First-principles data

Within PBE, TbCo2Si2 (terbium cobalt silicide) (I4/mmm) is found to have a formation energy of -0.82 eV per atom.
Na2Ba2La4O9 (sodium barium lanthanum oxide) (R-3m) was studied in r2SCAN, where its formation energy equals -3.05 eV per atom.
Ruddlesden-Popper Sr3Co2O7 was studied in r2SCAN, where its formation energy equals -2.15 eV per atom.
Within HSEsol, BaAg2SnSe4 (barium silver tin selenide) (I222) is found to have a formation energy of -0.86 eV per atom.
Li3Ba3Sn2As (lithium barium tin arsenide) (P-6m2) (non-spin-polarized) was studied in r2SCAN, where its formation energy equals -0.74 eV per atom.
In experiments on CuAu (CuAu I, P4/mmm), the formation enthalpy is -17.9 kJ/mol, or -0.0929 eV/atom (298 K). Within PBE, CuAu II is found to have a formation energy of -0.05 eV per atom.
Within rev-vdW-DF2, LuOF (R-3m) is found to have a formation energy of -3.85 eV per atom.
Within r2SCAN, the Ti-Cu-In compound Ti2Cu2In (I4/mmm) is found to have a formation energy of -0.15 eV per atom.
Measurements on K2CuCl4 (phase not stated) find a formation enthalpy of -1104 kJ/mol, or -1.635 eV/atom (single crystal, 298.15 K). K2CuCl4 (potassium copper chloride) (I4/mmm) was studied in r2SCAN, where its formation energy equals -1.61 eV per atom.
RaSn2 (P-3m1) was studied in r2SCAN, where its formation energy equals -0.51 eV per atom.
Cu2SbTe (P2_1/c) was studied in r2SCAN, where its formation energy equals -0.04 eV per atom.
Within PBE, ZrSi4C5 (R3m) is found to have a formation energy of -0.11 eV per atom.
Experiment gives IrS2 (Pnma) a formation enthalpy of -144.8 kJ/mol (298 K). IrS2 (Pa-3) was studied in r2SCAN, where its formation energy equals -0.40 eV per atom.
CsHg4As3 (cesium mercury arsenide) (P4/mmm) was studied in r2SCAN, where its formation energy equals -0.03 eV per atom.
CeIrGe2 (cerium iridium germanide) (Cmcm) was studied in r2SCAN, where its formation energy equals -0.85 eV per atom.
LiCoN (Pnma) was studied in r2SCAN, where its formation energy equals -0.26 eV per atom.